In3Rh (space group P42/mnm), geometry optimized at the r²SCAN level by LAK -> v_F (Fermi-surface average) 5.73 ×10⁵ m/s
amorphous InGaZnO4 (cooled at 270 K/ps), O atom (bonded to 2 In, 1 Ga and 1 Zn; 2.75 Å from the defect) at interstitial H (charge -1; as H on metal; nearest metals Zn at 1.6 Å, Ga at 2.4 Å, Ga at 2.6 Å, Zn at 3.3 Å and Zn at 3.4 Å) by HSE06 on r²SCAN geometries (remark: such values missed their lab check; a learned potential made the glass; usually not the lowest form at this charge; includes a lasting rearrangement of the glass) -> ¹⁷O QCC (C_Q) -1.34 MHz
dehydrated a-SiO2 (1.4 free OH nm⁻², strained and exposed Si), SnCl4 adsorbed, lateral cell area: 1.45 nm² by transition-state theory on r²SCAN+rVV10 (remark: not checked against measurements; one patch of a glass that a learned potential made; the slab has a lower form) -> Arrhenius activation energy E_a,des for desorption of the intact molecule, T = 250 °C 0.78 eV, log10 of the attempt frequency for molecular desorption in s⁻¹ at 250 °C 16.9, log10 of the molecular desorption rate constant in s⁻¹ at 150 °C 7.6, log10 of the molecular desorption rate constant in s⁻¹ at 250 °C 9.4, log10 of the molecular desorption rate constant in s⁻¹ at 350 °C 10.6, log10 of the molecular desorption rate constant in s⁻¹ at 450 °C 11.4
O adatom on the Mo(110) surface with an initial CH2CHCH2 areal density of 2.7 nm⁻², simulation cell of 1.12 nm² in the surface plane by r²SCAN+rVV10//rev-vdW-DF2 (remark: the same calculation in rev-vdW-DF2 missed its lab check on clean surfaces) -> ΔE_f [H2O(g)/H2(g) reference] -1.94 eV, change in adsorbate binding energy from the clean surface (positive = weakened, negative = strengthened) -0.03 eV
beta-brass (ZnCu) (space group Pm-3m), single-crystalline, (111) top surface, in-plane current with I ⟂ [10-1], specularity parameter p = 0 at all surfaces by r²SCAN + a Boltzmann size-effect model (remark: not checked against measurements; its bulk resistivity comes from a calculation that missed its lab check) -> 295 K resistivity of a 5 nm-thick film 12.0 uOhm cm, 295 K resistivity of a 10 nm-thick film 7.98 uOhm cm, 295 K resistivity of a 20 nm-thick film 5.84 uOhm cm
bare Mo(110) versus amorphous Si3N4 with 4.3 NH2 and 4.3 NH per nm², initial uptake of Mo(CO)6 after the inhibitor ethanol (100 Pa; a layer with a one-molecule gap in each cell wherever it stays), precursor at 10 Pa by transition-state theory on r²SCAN+rVV10 (no better than guessing on published processes) (remark: this method missed its lab check on sticking probabilities; first steps on ideal surfaces, not a film's selectivity; one patch of a glass that a learned potential made; the slab has a lower form; this approach missed its lab check on selectivity; uptake on Mo(110) is rough; uptake on Si3N4 is rough) -> log10 of the Mo(110)/Si3N4 uptake rate ratio at 150 °C 11.8, log10 of the Mo(110)/Si3N4 uptake rate ratio at 250 °C 10.3, log10 of the Mo(110)/Si3N4 uptake rate ratio at 350 °C 9.3
hydroxylated monoclinic ZrO2(-111) with 4.5 bridging OH nm⁻², reaction [C6H6N]* + Ru(tmm)(CO)3 → [C6H6N]Ru(tmm)(CO)2* + CO (Ru(tmm)(CO)3 = tricarbonyl(trimethylenemethane)ruthenium) at a full inhibitor layer of aniline (bound by aniline + OH* → C6H6N* + H2O; 2.3 per nm²), less one molecule per cell,, lateral cell area: 1.33 nm² by optB88-vdW//r²SCAN+rVV10 (remark: not checked against measurements) -> energy of the adsorbed products relative to the separated reactants 0.44 eV
the reaction CH3CH2CH2* → CH3CH2CH* + H* on Si-terminated hexagonal MoSi2(10-11) by RPBE//rev-vdW-DF2 (remark: not checked against measurements) -> surface reaction energy ΔE, each adsorbate in its own cell -0.04 eV
gaseous SnMe2I2⁻, doublet, anion of: diiododimethyltin by ωB97X-D3(BJ) -> vibrational zero-point energy 1.975 eV
amorphous Al2O3 with 7.2 OH/nm², reaction O-H* + WF6 → O-WF5* + HF, lateral cell area: 1.11 nm² by ωB97M-V//r²SCAN+rVV10 (remark: r2SCAN+rVV10 missed its lab check on barriers; a higher saddle may lie on the way; one patch of a glass that a learned potential made; other bonds change too; the slab has a lower form) -> energy of the transition state with respect to the separated reactants -0.66 eV
zinc-blende GaAs (space group F-43m), P on Ga's site, net spin 1 μB at charge +1 and 0 μB at charge 0, in a metastable form at charge 0 by r2SCAN (remark: the same atoms are lower as another defect; such values missed their lab check) -> energy released on relaxing charge state +1 from the equilibrium geometry of charge state 0 to its own 0.12 eV, HR factor, q = +1, starting at the q = 0 geometry 7.1, effective phonon energy ħΩ in charge state +1, along the +1/0 configuration coordinate 16 meV, energy released on relaxing charge state 0 from the equilibrium geometry of charge state +1 to its own 0.12 eV, HR factor, q = 0, starting at the q = +1 geometry 6.8, effective phonon energy ħΩ in charge state 0, along the +1/0 configuration coordinate 16 meV
Al2O3/In0.5Ga0.5As(001) with the substrate ending in a cation plane, Al atom (bonded to 3 O at 1.79 to 1.86 Å and 1 Al at 2.69 Å; 1.6 Å from the defect's centre; 5.4 Å into the amorphous Al2O3 from the interface) at an O vacancy (charge 0; 5.8 Å into the amorphous Al2O3 from the interface) in a stack by r²SCAN ΔSCF on HSE06 geometries (remark: atoms' shifts narrowly missed their lab check; one small model of the interface; the alloy is an ordered stand-in; the frozen core made Al's shifts 12% off in test molecules) -> Al 2p core-electron binding energy shift (ΔCEBE), zeroed at the interior average of the amorphous Al2O3 film without the defect -1.17 eV